First-principles data

| formula | system | method | remark | binding energy E_b of the silicon 2p3/2 level with respect to the vacuum level of the surface without adsorbates (calibrated to one measured line) [eV] | Si 2p3/2 CLS relative to the substrate component [eV] |
|---|---|---|---|---|---|
| (OH + H)/Si(100)-(2×1) (one pair per dimer, all OH on one side of the row) | surface Si atom (bonded to 3 Si, and to O of the adsorbate; 4.2 Å below the adsorbate-free surface's top heavy atom; one of 4 alike) beside reacted RuO4 (split into O2Ru (on Si) and 2 × O (on Si)), coverage 0.85 per nm² | HSE06 ΔSCF on r2SCAN+rVV10 geometries | its lab check passed, but had no case like this; other products may be lower | 104.35 | 0.66 |